DFT results

With optB88-vdW, we obtain for AgPt3 (space group I4/mmm, No. 139) a N(E) within ~0.4 eV of E_F of 1.098 states/eV per atom.